First-principles data

SiC (carborundum) in P63mc, No. 186, primary knock-on carbon atom, 4H stacking, 192-atom box at 0 K, single recoil event with 32.6 eV transferred to an atom bound to 4 silicon atoms on one of the crystallographically distinct sites, knock-on direction tilted about 3° from [10-10] and 59° from aiming at a bonded neighbour, with the Si atom 3.5 Å ahead lying 0.7 Å off the recoil line
functional: r2SCAN molecular dynamics
distance of the primary knock-on atom (PKA) from its initial position at 2.46 fs: 0.55 Å
distance of the primary knock-on atom (PKA) from its initial position at 3.45 fs: 0.77 Å
distance of the primary knock-on atom (PKA) from its initial position at 4.99 fs: 1.09 Å
distance of the primary knock-on atom (PKA) from its initial position at 7.16 fs: 1.51 Å
distance of the primary knock-on atom (PKA) from its initial position at 10.71 fs: 2.14 Å
distance of the primary knock-on atom (PKA) from its initial position at 16.41 fs: 2.83 Å

2H-molybdenum(IV) telluride in P63/mmc, No. 194, Mg dopant on a Mo site (MgMo)
functional: hybrid DFT (HSE06)
remark: this charge state isn't settled
nearest-neighbour distance dNN of Mg (neighbour: Te), charge -3: 2.80 Å
off-center displacement of Mg (charge state -3): 0.09 Å

zircon (ZrSiO4), Al dopant on a Si site (AlSi), charge 0, spin 1/2, about Cs symmetry, nucleus: Zr with 8 O at 2.07 to 2.30 Å, 2.22 Å from the atom with the most spin
functional: hybrid DFT (HSE06)
remark: a lower, rearranged state exists; the isotropic part is numerically unsure by about 3 MHz; the isotropic part lacks core polarization
isotropic ⁹¹Zr HFCC: 8.78 MHz

a single Pt adatom at a B step (with a triangular microfacet) of Zr(0001)
functional: transition-state theory on r2SCAN+rVV10 with PBEsol's prefactor
remark: this method missed its lab check on barriers; the slab's magnetism may be an artefact; only a scale, as the barrier is under 3 kT
k_edge per path for hopping along the step foot (T = 400 °C): 7e+10 s⁻¹

gaseous Ru(CO)4(py), name: tetracarbonyl(pyridine)ruthenium
functional: binary-encounter-Bethe (BEB) theory on G0W0 levels//ωB97X-D3(BJ)
remark: not checked against measurements
total electron-impact ionization cross section at the peak: 31.7 Å²
electron energy at the ionization cross section maximum: 82 eV

Si0.5Ge0.5 (100) with each dimer carrying OH on its Si atom and H on its Ge atom, alternating from one side of the row to the other, reaction O-H* + Ti(NMe2)4 → O-Ti(NMe2)3* + HNMe2 (first ligand exchange), A = 1.22 nm² per surface cell
functional: HSE06-D3(BJ)//r2SCAN+rVV10
remark: r2SCAN+rVV10 missed its lab check on barriers; one random arrangement of the alloy
activation energy with respect to the adsorbed reactant: 0.07 eV
ETS − E(separated reactants): -0.93 eV
reverse barrier from the adsorbed products: 0.85 eV
energetic span δE, max(Ej − Ei) with state j after state i, desorption included: 0.19 eV

(0001) surface of fluorinated α-Al2O3, 10.2 F atoms/nm², reaction Al(NH2)* + 2 F* → Al vacancy + AlF2(NH2)(g) at a top Al atom (originally bonded to 3 F and 3 O), for a reconstructed variant of the surface, lateral cell area 1.37 nm²
functional: r2SCAN+rVV10
remark: not checked against measurements; the surface has many rebuilt forms, and lower ones may exist
energy change on desorption of the etch product: 5.62 eV

the aqueous cleavage of the Ge-N bond of GeF3-NH2 (a cluster model of the oxidised surface of a nitride of Ge) by H3PO4, 3 further explicit waters, etchant at 1 mol/L, associative path
functional: r2SCAN-D4/SMD//B3LYP-D4
remark: this method missed its lab check
ΔG‡ at 25 °C (maximum rise in G from the reactants or any prior minimum): 90.2 kJ/mol
lg(k/s⁻¹) per bond from Eyring theory at 25 °C and c(etchant) = 1 mol/L: -3.0

α-cristobalite SiO2(101) with 4.9 single silanols per nm², band of the symmetric C-H stretch of CH2 bonded to C and Mo (one mode per cell) at the reacting site after the step O-MoCl4* + BEt3 → O-MoEtCl3* + BEt2Cl (earlier: MoCl5 binds at O-H and loses Cl as HCl), 1.6 nm² cell
functional: rev-vdW-DF2
remark: the product may have lower forms
mean length of the bonds involved in the stretch: 1.097 Å

InP (indium monophosphide), Se–vacancy complex (SeP–VIn), charge -1, spin 1/2, about Cs symmetry, nucleus: In with 4 P at 2.55 to 2.57 Å, 2.55 Å from the atom with the most spin
functional: PBEsol on HSE06 geometries
Voronoi spin population of the atom: 0.004 electrons

bare Pt(111), ordered monolayer of the thiol C11H25NS (R-SH → RS* + ½ H2, R = 11-aminoundecyl), 3.75 molecules per nm², 1 per cell
functional: BEEF-vdW on rev-vdW-DF2 geometries
remark: this kind of calculation missed its lab check; such changes were mostly too negative
work function difference (coated minus uncoated): -1.73 eV

a-In-Ga-O (cation ratio In:Ga = 3:1), O atom (bonded to 4 In; 3.80 Å from the defect) at an O vacancy (charge 0; the missing O was bonded to 4 In; nearest metals In at 1.7 Å, In at 2.2 Å, In at 2.4 Å, In at 2.8 Å and In at 3.3 Å)
functional: HSE06 on r2SCAN geometries
remark: such values missed their lab check; a learned potential made the glass; it may ionize in a larger cell
¹⁷O NMR quadrupolar coupling parameter C_Q: -2.81 MHz

H_i near the a-La2O3/a-SiO2 interface, 1.6 Å inside amorphous La2O3 from interface 2, 1×La + 1×O bonding in charge state +1, 4×La in charge state -1, Fermi level at VBM(a-La2O3), μ referenced to gas-phase H2
functional: HISS
remark: one site in one model; includes a wider rearrangement of the stack; not converged with the cell's size; its depth differs with its charge; not checked against measurements
E_f (q = -1): 3.50 eV

YAG (yttrium aluminium garnet) in Ia-3d, No. 230, Ir dopant on an Y site (IrY)
functional: r2SCAN with HSE06 band edges
remark: spin-orbit coupling matters here, and is left out; less sure for a partly filled d or f shell; an unsure finite-size correction; the carriers may be the host's own; a charge may not be stable; the host's gap may be too narrow
charge-state transition level (3+/2+) referenced to the VBM: 0.40 eV
charge-state transition level (3+/2+) under the CBM: 5.85 eV

the reaction CH3CH(CH3)OH* → CH3CH(CH3)O* + H* on Ru(0001) precovered with 1.3 hfac per nm², 1.59 nm² cell, hfac: hexafluoroacetylacetonate
functional: RPBE//rev-vdW-DF2
remark: the barrier may be too high, as the path starts above the reactants' lowest state; the clean surface's cell may differ in width
difference in gas-referenced transition-state energy between the covered and clean surfaces (covered − clean): 0.07 eV

gas-phase ion-pair formation e⁻ + GaCl2(OiPr) → GaCl2⁻ + OiPr⁺ (rearranged) + e⁻
functional: CCSD(T)//ωB97X-D3(BJ)
remark: not checked against measurements
thermochemical threshold at 0 K: 6.50 eV